## Cu3Pt3Te8 [R-3m]
r²SCAN+rVV10 results
bare intraband plasma frequency ħω_p: 2.80 eV
unscreened plasma energy (minimum over polarisation directions): 2.51 eV
lowest plasmon energy: 17.41 eV
opaque-surface solar absorptance α_sol: 50 %
luminous transmittance of a 10 nm thick film: 27 %
energy width ΔE of the hyperbolic window: 0.00 eV